{"formula": "clean Mo(110)", "case": "reaction N2H4 → NHNH2* + H* (dissociative adsorption), 1.12 nm² supercell", "xc": "RPBE//r²SCAN+rVV10", "remark": "r2SCAN+rVV10 missed its lab check on barriers", "energy barrier measured from the adsorbed state [eV]": 0.70, "saddle-point energy relative to the separated reactants [eV]": -0.22, "barrier for the reverse reaction [eV]": 1.80}
{"formula": "clean Si(001)-2×1", "case": "band of the wag of BH2 bonded to two Ge (one mode per cell) at the reacting site after the step BH3(g) → BH2* + H* (at the two atoms of one dimer (bare Ge and bare Ge)), 2.4 nm² cell", "xc": "r²SCAN+rVV10", "remark": "not checked against measurements; this method's intensities are noisy on Si and Ge, and weak ones by twofold or more; the product may have lower forms", "integrated IR absorption intensity per cell, polarised along the surface normal [km/mol]": 1.7}
{"formula": "the reaction ScCp3* → Sc(cyclo[CCHCHCHCH])Cp2* + H* on Al/Sc-terminated Al3Sc(111)", "xc": "harmonic transition-state theory on rev-vdW-DF2", "remark": "this method missed its lab check on barriers; a lower path, on which other bonds change too, may exist", "log10 of the forward rate constant in s⁻¹ at 200 °C": 4.0, "log10 of the forward rate constant in s⁻¹ at 300 °C": 5.6, "log10 of the forward rate constant in s⁻¹ at 400 °C": 6.8, "reactive sticking coefficient at 300 °C (log10)": -0.1}
{"formula": "splitting of chemisorbed CH3CH(CH3)CH3 into adsorbed CH3CH(CH2)CH3 and a hydrogen adatom on Al-terminated Al3Ta(110)", "xc": "RPBE//rev-vdW-DF2", "ETS − E(gas-phase reactant) [eV]": 1.98}
{"formula": "am-InGaZnO4 with a surface OH concentration of 6.9 per nm²", "case": "surface Ga atom (bonded to 4 O, and to Cl of the adsorbate; 1.0 Å below the adsorbate-free surface's top heavy atom) beside the adsorbed product of the step O-H* + TiCl4 → O-TiCl3* + HCl, coverage = 0.86/nm2", "xc": "PBEsol ΔSCF on r²SCAN+rVV10 geometries", "remark": "its lab check passed, but had no case like this; one small patch, and a learned potential made the glass; the surface is metastable, as it has a lower form; the product may have lower forms", "Ga 2p3/2 BE shift from the substrate signal [eV]": 0.56}
{"formula": "reaction SbFBr2(g) → SbBr2(g) + F(g)", "xc": "CCSD(T)//ωB97X-D3(BJ)", "remark": "not checked against measurements", "ΔE_diss(0 K) [eV]": 4.59}
{"formula": "zinc blende GaN with Zn on 25% of the cation sites and Si on 25% of the cation sites", "case": "stress-free, one quasi-random Ga24Zn12Si12N48 cell", "xc": "HSE06 on r²SCAN+rVV10 geometries", "remark": "this method missed its lab check", "calculated Eg (counting any defect levels) [eV]": 2.7}
{"formula": "a 4-atom Ag cluster on α-cristobalite SiO2(101) with 4.9 F per nm²", "case": "lowest heaped or upright form", "xc": "r²SCAN+rVV10", "closest Ag···Ag contact within the cluster [Å]": 2.57, "shortest bond length to surface O [Å]": 2.57, "cluster charge by Bader (QTAIM) partitioning [e]": 0.10, "Hirshfeld net spin population N↑ − N↓ of the cluster [μ_B]": 0.0, "metal–support adhesion energy of the whole cluster, with the free cluster held in its adsorbed shape (positive if bound) [eV]": 0.72}